Q: What does PET-OMAD-S (machine-learned potential) give for Sr$_2$LuWO$_6$ (C2/m) (remark: without LO-TO splitting)?
A: The highest zone-center phonon is 758 cm-1.

Q: What does HISS give for Pb$_4$CdS$_3$Se$_2$ (I4mm) (+2.25% biaxial strain in the (110) plane) (remark: without LO-TO splitting)?
A: The highest zone-center phonon is 241 cm-1.

Task: estimate the LDA result for L12 AgCu$_3$ (Pm$\bar{3}$m) (on the lattice of PdCu3) (remark: without LO-TO splitting).
Answer: highest zone-center phonon 266 cm-1

Q: What does rVV10 give for BaGaAlSe$_4$ (P4/nbm) (-1.5% biaxial strain in the (001) plane) (remark: without LO-TO splitting)?
A: The highest zone-center phonon is 368 cm-1.

Q: What does r²SCAN give for In4SbPBi2 (I-4) (remark: without LO-TO splitting)?
A: The highest zone-center phonon is 289 cm-1.

Q: What does MACE-MPA-0 (machine-learned potential) give for Ti4N3 (Cmmm) (-1.5% uniaxial strain along [010]) (remark: without LO-TO splitting)?
A: The highest zone-center phonon is 604 cm-1.

Q: What does GGA-PBEsol give for KAlPH (P6$_3$mc) (remark: without LO-TO splitting)?
A: The highest zone-center phonon is 1645 cm-1.

Task: estimate the r2SCAN+D3(BJ) result for HfZr$_3$Se$_6$Te$_2$ (P3m1) (+1.5% biaxial strain in the (0001) plane, other dimensions held) (remark: without LO-TO splitting).
Answer: highest zone-center phonon 250 cm-1